According to DD-PBE0 on HSE06 geometries, Nb on the Zr site neighboring Si on the Zr site in monoclinic zirconia [P21/c, no. 14] (charge -1, spin 1, about C1 symmetry, nucleus: Zr with 7 O at 2.07 to 2.26 Å, 3.45 Å from the atom with the most spin) (remark: hardly checked against measurements for such a metal; the isotropic part lacks core polarization) has an axial ⁹¹Zr hyperfine coupling b (A∥ = a + 2b) of -0.24 MHz. According to PBEsol on HSE06 geometries, Sr on the Hf site neighboring Ta on the Hf site in HZO [Pc, no. 7] (polar orthorhombic phase, Hf and Zr in alternate (001) planes, charge 0, spin 1/2, about C1 symmetry, nucleus: Zr with 7 O at 2.03 to 2.29 Å, 4.01 Å from the atom with the most spin) (remark: this charge is never the stable one; the isotropic part lacks core polarization) has an axial ⁹¹Zr hyperfine coupling b (A∥ = a + 2b) of -5.86 MHz.